According to WC, CaTiF₆ in Fm3̄m (remark: doubtful) has an electron effective mass m* of 4.29 m₀. At the optPBE-vdW level, C6H4ClN3 in P-1 (at 0.5 GPa) (remark: doubtful) shows an electron effective mass m* of 3.77 m₀. According to rVV10, C₉H₈BrNO₂ in P1̄ (at 4 GPa) (remark: doubtful) has an electron effective mass m* of 4.65 m₀. According to DFT-LDA, GeSi5 in P-3m1 (+2% uniaxial strain along [0001]) (remark: doubtful: the gap is so narrow that the bands may be inverted) has an electron effective mass m* of 0.27 m₀. At the GLLB-SC level, Mg₂CuGaSe₄ in I4̄ (at 6 GPa) shows an electron effective mass m* of 0.20 m₀. At the DFT (PBEsol) level, ordered PbMg₀.₅Zn₀.₅Se₂ in Pm shows an electron effective mass m* of 0.51 m₀. According to LAK, SrB₂PbS₆ in R3̄ (remark: doubtful) has an electron effective mass m* of 0.73 m₀. At the DFT (PBEsol) level, wurtzite CdS in P63mc (+1% uniaxial strain along [1-100], other dimensions held) shows an electron effective mass m* of 0.12 m₀. In experiments on unstrained CdS (wurtzite, P63mc), the electron mass is 0.205 m_e (single crystal, exciton magneto-absorption). At the SCAN level, Sr₄Zr₃O₁₀ in I4/mmm (+1% uniaxial strain along [100]) shows an electron effective mass m* of 0.54 m₀. According to GLLB-SC, fluorite CaF₂ (+3% biaxial strain in the (110) plane) has an electron effective mass m* of 0.62 m₀. According to DFT (r2SCAN), ordered Mg₀.₅Cd₀.₅Mn₂SSe₂ in P1 (remark: not the ground state) has an electron effective mass m* of 0.14 m₀. At the hybrid DFT (HSE06) level, Pb₂MgSi₂O₇ in P4̄2₁m shows an electron effective mass m* of 0.39 m₀.